The 193Ir Mössbauer spectrum of Hf$_{2}$IrCu (space group P4/mmm, no. 123) was studied in r2SCAN meta-GGA, where its chemical isomer shift of Ir relative to iridium metal equals 1.78 mm/s. Within r2SCAN meta-GGA, the 193Ir Mössbauer spectrum of Sc$_{4}$NiIrCu$_{2}$ (space group R-3m, no. 166) is found to have a chemical isomer shift of Ir relative to iridium metal of 2.13 mm/s. Within r2SCAN meta-GGA, the 193Ir Mössbauer spectrum of Y$_{3}$Ir$_{2}$PdIn$_{2}$Sn (space group Amm2, no. 38) is found to have a chemical isomer shift of Ir relative to iridium metal of 1.07 mm/s. The 193Ir Mössbauer spectrum of Mg$_{2}$NbIr$_{2}$ (space group Cmmm, no. 65) was studied in r2SCAN meta-GGA, where its chemical isomer shift of Ir relative to iridium metal equals 0.80 mm/s. The 193Ir Mössbauer spectrum of CrIrPt2 (space group P4mm) was studied in r2SCAN meta-GGA, where its chemical isomer shift of Ir relative to iridium metal equals 0.46 mm/s. The 193Ir Mössbauer spectrum of Sc8IrGa2 (space group C2/m) was studied in r2SCAN meta-GGA, where its chemical isomer shift of Ir relative to iridium metal equals 2.23 mm/s. Within r2SCAN meta-GGA, the 193Ir Mössbauer spectrum of La$_{3}$Ir$_{2}$Cu$_{3}$ (space group Cmcm, no. 63) is found to have a chemical isomer shift of Ir relative to iridium metal of 2.03 mm/s. Within r2SCAN meta-GGA, the 193Ir Mössbauer spectrum of La5IrAu2 (space group Pbam) is found to have a chemical isomer shift of Ir relative to iridium metal of 3.73 mm/s. Within r2SCAN meta-GGA, the 193Ir Mössbauer spectrum of Heusler LiIrGa$_{2}$ is found to have a chemical isomer shift of Ir relative to iridium metal of 0.40 mm/s and a ΔE$_{Q}$(Ir) of 0.00 mm/s. The 193Ir Mössbauer spectrum of ScNi$_{2}$Ir (space group P4/mmm, no. 123) was studied in r2SCAN meta-GGA, where its chemical isomer shift of Ir relative to iridium metal equals 1.13 mm/s. The 193Ir Mössbauer spectrum of La$_{2}$RuIrP$_{2}$O$_{2}$ (space group P-4m2, no. 115) was studied in r2SCAN meta-GGA, where its chemical isomer shift of Ir relative to iridium metal equals -0.28 mm/s. Within r2SCAN meta-GGA, the 193Ir Mössbauer spectrum of NiIrCu$_{14}$ (space group Amm2, no. 38) is found to have a chemical isomer shift of Ir relative to iridium metal of 0.39 mm/s. Within r2SCAN meta-GGA, the 193Ir Mössbauer spectrum of Hf$_{2}$Ir$_{3}$Al (space group P6$_{3}$/mmc, no. 194) is found to have a chemical isomer shift of Ir relative to iridium metal of 0.71 mm/s. Within r2SCAN meta-GGA, the 193Ir Mössbauer spectrum of CaIr4In2Ge4 (space group I-42m) is found to have a chemical isomer shift of Ir relative to iridium metal of -0.33 mm/s. Within r2SCAN meta-GGA, the 193Ir Mössbauer spectrum of SrIrIn$_{4}$ (space group Pmma, no. 51) is found to have a chemical isomer shift of Ir relative to iridium metal of -0.46 mm/s. The 193Ir Mössbauer spectrum of Ir$_{2}$PdSn$_{4}$ (space group R-3m, no. 166) was studied in r2SCAN meta-GGA, where its chemical isomer shift of Ir relative to iridium metal equals 0.03 mm/s.